First-principles data

| crystal | symmetry | case | theory | remark | result |
|---|---|---|---|---|---|
| BaPd2Ge | P63/mmc | - | DFT (PBEsol) | - | lowest optical-branch frequency at the BZ center (negative for an imaginary mode) 28.72 1/cm |
| BaNi2Si | P63/mmc | (10-10) surface, 13.9 Å film | HSE12 | doubtful: it includes the strain energy of another functional's geometry | surface energy per unit area 1.15 J/m² |